transition-state theory on ωB97M-V//r2SCAN+rVV10 with a CCSD(T) cluster correction predicts that the reaction Si-H* + SiH2I2 → Si-SiH2I* + HI (ligand exchange on a hydrogen-ended surface) on Si(100)-2×1 with both atoms of every dimer capped by a single H (surface cell area 1.18 nm²) (remark: not checked against measurements) has a log10 of the gas-surface reaction rate in s⁻¹ per free site at a reactant gas pressure of 1 Torr and 100 °C of -16.3, a log10 of the gas-surface reaction rate in s⁻¹ per free site at a reactant gas pressure of 1 Torr and 200 °C of -12.7, a log10 of the gas-surface reaction rate in s⁻¹ per free site at a reactant gas pressure of 1 Torr and 300 °C of -10.3, a log10 of the gas-surface reaction rate in s⁻¹ per free site at a reactant gas pressure of 1 Torr and 400 °C of -8.5, a log10 k (s⁻¹) for barrier crossing from the adsorbed state, 100 °C of -9.8 and a log10 k (s⁻¹) for barrier crossing from the adsorbed state, 200 °C of -5.0.